Formula; System; Method; Remark; Result
amorphous InGaZnO4 of low density (5.53 g/cm³); O atom (neighbours Ga at 1.86 Å (which has 4 O), In at 2.10 Å (4 O), In at 2.14 Å (5 O)), defect-free, quenched sample 6, 1 eV broadening, energy scale calibrated to ZnO's measured peak; r2SCAN with a full core hole; "not checked against measurements; a learned potential made the glass"; peak cross-section of the O K-edge absorption (the only peak) 1.18 Mb
amorphous Ga-Zn mixed oxide with a molar Ga-to-Zn ratio of 1:2; O atom (neighbours Ga at 1.83 Å (which has 4 O), Zn at 2.03 Å (4 O), Zn at 2.03 Å (4 O), Zn at 2.11 Å (5 O)), sample 3, generated by quenching, no defect introduced, smeared by 1 eV, energy axis anchored to the peak position measured for ZnO; r2SCAN with half a core hole; "not checked against measurements; a learned potential made the glass"; "peak cross-section of the O K-edge absorption (1st of 2 peaks) 1.27 Mb; peak cross-section of the O K-edge absorption (2nd of 2 peaks) 0.60 Mb"
amorphous In-Zn mixed oxide with a molar In-to-Zn ratio of 1:1; O atom (neighbours Zn at 1.98 Å (which has 4 O), Zn at 2.10 Å (4 O), In at 2.20 Å (6 O), In at 2.31 Å (5 O)), sample 5, generated by quenching, no defect introduced, smeared by 1 eV, energy axis anchored to the peak position measured for ZnO; r2SCAN with a full core hole; "not checked against measurements; a learned potential made the glass"; "peak cross-section of the O K-edge absorption (1st of 3 peaks) 1.15 Mb; peak cross-section of the O K-edge absorption (2nd of 3 peaks) 0.71 Mb; peak cross-section of the O K-edge absorption (3rd of 3 peaks) 0.35 Mb"
amorphous In-Ga mixed oxide with a molar In-to-Ga ratio of 1:5; "O atom (neighbours Ga at 1.83 Å (which has 4 O), Ga at 1.88 Å (4 O), Ga at 1.92 Å (4 O); 2.42 Å from the defect) at an O vacancy (charge +2; the missing O was bonded to 3 Ga; nearest metals Ga at 2.2 Å, Ga at 2.6 Å, Ga at 2.9 Å, Ga at 3.1 Å and Ga at 3.1 Å), spectrum broadened by 1 eV, photon energies calibrated using the experimental ZnO peak"; r2SCAN with a full core hole; "not checked against measurements; a learned potential made the glass"; "peak cross-section of the O K-edge absorption (1st of 2 peaks) 1.22 Mb; peak cross-section of the O K-edge absorption (2nd of 2 peaks) 0.36 Mb"
amorphous In-Ga-Zn oxide (In:Ga:Zn = 3:2:1); O atom (neighbours Ga at 1.85 Å (which has 4 O), Ga at 1.97 Å (5 O), In at 2.25 Å (6 O), In at 2.63 Å (6 O)), defect-free, quenched sample 3, 1 eV broadening, energy scale calibrated to ZnO's measured peak; LAK with a full core hole on r2SCAN geometries; "not checked against measurements; a learned potential made the glass"; peak cross-section of the O K-edge absorption (the only peak) 1.34 Mb
amorphous Ga-Zn mixed oxide with a molar Ga-to-Zn ratio of 2:1; O atom (neighbours Ga at 1.83 Å (which has 4 O), Ga at 1.87 Å (4 O), Zn at 2.00 Å (4 O)), sample 5, generated by quenching, no defect introduced, smeared by 1 eV, energy axis anchored to the peak position measured for ZnO; LAK with a full core hole on r2SCAN geometries; "not checked against measurements; a learned potential made the glass"; "peak cross-section of the O K-edge absorption (1st of 4 peaks) 1.15 Mb; peak cross-section of the O K-edge absorption (2nd of 4 peaks) 1.03 Mb; peak cross-section of the O K-edge absorption (3rd of 4 peaks) 0.47 Mb; peak cross-section of the O K-edge absorption (4th of 4 peaks) 0.35 Mb"
amorphous In-Ga mixed oxide with a molar In-to-Ga ratio of 1:2; "O atom (neighbours Ga at 1.84 Å (which has 4 O), In at 2.03 Å (4 O), In at 2.23 Å (4 O); 3.54 Å from the defect) at an O vacancy (charge 0; the missing O was bonded to 1 In and 2 Ga; nearest metals In at 1.6 Å, Ga at 1.7 Å, Ga at 2.4 Å, Ga at 3.2 Å and Ga at 3.7 Å), spectrum broadened by 1 eV, photon energies calibrated using the experimental ZnO peak"; r2SCAN with a full core hole; "not checked against measurements; a learned potential made the glass"; "peak cross-section of the O K-edge absorption (1st of 4 peaks) 0.88 Mb; peak cross-section of the O K-edge absorption (2nd of 4 peaks) 0.74 Mb; peak cross-section of the O K-edge absorption (3rd of 4 peaks) 0.76 Mb; peak cross-section of the O K-edge absorption (4th of 4 peaks) 0.56 Mb"
amorphous Ga-Zn mixed oxide with a molar Ga-to-Zn ratio of 1:5; "O atom (neighbours Ga at 1.87 Å (which has 4 O), Zn at 1.89 Å (3 O), Zn at 1.99 Å (4 O), Zn at 2.37 Å (4 O); 2.66 Å from the defect) at an O vacancy (charge +2; the missing O was bonded to 1 Ga and 2 Zn; nearest metals Zn at 2.2 Å, Zn at 2.3 Å, Ga at 2.7 Å, Ga at 3.1 Å and Zn at 3.3 Å), spectrum broadened by 1 eV, photon energies calibrated using the experimental ZnO peak"; r2SCAN with a full core hole; "not checked against measurements; a learned potential made the glass; includes a lasting rearrangement of the glass"; "peak cross-section of the O K-edge absorption (1st of 2 peaks) 1.07 Mb; peak cross-section of the O K-edge absorption (2nd of 2 peaks) 0.49 Mb"
amorphous In₂O₃; "O atom (of a hydroxyl; neighbours In at 2.11 Å (which has 6 O), In at 2.20 Å (6 O), In at 2.33 Å (6 O); H at 0.974 Å; 0.97 Å from the defect) at interstitial H (charge +1; as a hydroxyl; nearest metals In at 2.5 Å, In at 2.6 Å, In at 2.6 Å, In at 3.0 Å and In at 3.4 Å), spectrum broadened by 1 eV, photon energies calibrated using the experimental ZnO peak"; r2SCAN with a full core hole; "not checked against measurements; a learned potential made the glass"; "peak cross-section of the O K-edge absorption (1st of 2 peaks) 2.07 Mb; peak cross-section of the O K-edge absorption (2nd of 2 peaks) 0.82 Mb"
amorphous In-Zn mixed oxide with a molar In-to-Zn ratio of 2:1; "O atom (neighbours In at 2.21 Å (which has 5 O), In at 2.29 Å (5 O), In at 2.31 Å (5 O), In at 2.39 Å (5 O); 1.84 Å from the defect) at an O vacancy (charge +2; the missing O was bonded to 4 In and 1 Zn; nearest metals In at 2.3 Å, In at 2.3 Å, Zn at 2.4 Å, In at 2.4 Å and In at 2.5 Å), spectrum broadened by 1 eV, photon energies calibrated using the experimental ZnO peak"; r2SCAN with half a core hole; "not checked against measurements; a learned potential made the glass"; "peak cross-section of the O K-edge absorption (1st of 2 peaks) 1.19 Mb; peak cross-section of the O K-edge absorption (2nd of 2 peaks) 0.97 Mb"
amorphous In-Ga-Zn oxide (In:Ga:Zn = 1:4:1); "O atom (neighbours Ga at 1.83 Å (which has 4 O), Ga at 1.90 Å (4 O), Zn at 2.00 Å (4 O); 2.4 Å from the defect) at an O vacancy (charge +2; the missing O was bonded to 2 Ga and 1 Zn; nearest metals Ga at 2.3 Å, Zn at 2.4 Å, Ga at 2.6 Å, Ga at 3.5 Å and Ga at 3.6 Å), 1 eV broadening, energy scale calibrated to ZnO's measured peak"; LAK with a full core hole on r2SCAN geometries; "not checked against measurements; a learned potential made the glass"; "peak cross-section of the O K-edge absorption (1st of 4 peaks) 1.07 Mb; peak cross-section of the O K-edge absorption (2nd of 4 peaks) 0.84 Mb; peak cross-section of the O K-edge absorption (3rd of 4 peaks) 0.44 Mb; peak cross-section of the O K-edge absorption (4th of 4 peaks) 0.43 Mb"
amorphous In-Zn oxide (In:Zn = 1:5); O atom (neighbours Zn at 1.95 Å (which has 4 O), Zn at 2.03 Å (4 O), Zn at 2.16 Å (4 O), In at 2.25 Å (6 O)), defect-free, quenched sample 3, 1 eV broadening, energy scale calibrated to ZnO's measured peak; r2SCAN with a full core hole; "not checked against measurements; a learned potential made the glass"; "peak cross-section of the O K-edge absorption (1st of 3 peaks) 1.13 Mb; peak cross-section of the O K-edge absorption (2nd of 3 peaks) 0.94 Mb; peak cross-section of the O K-edge absorption (3rd of 3 peaks) 0.42 Mb"